Compound  Space group  Functional  Result
inverse spinel NiIn2S4  No. 74  DFT-r2SCAN  formation energy -0.7 eV per atom
K4ThO4  C2/m  DFT-HSE06  computed energy band gap 2.6 eV
NbFe3Al6  Pmm2  DFT-r2SCAN  site magnetic moment (max.) 0.75 μB; saturation magnetic polarisation Js 0.00 T; spin polarization ratio at the Fermi energy (absolute value) 25 %
Eu2Ni3Ir  P63/mmc  DFT-r2SCAN  mean atomic volume 16 Å3/atom